{"compound": "double perovskite BiCuCs2Cl6", "space_group": "Fm-3m", "system": "at 4 GPa", "method": "PBE+D3", "mean atomic volume [Å^3/atom]": 27.0}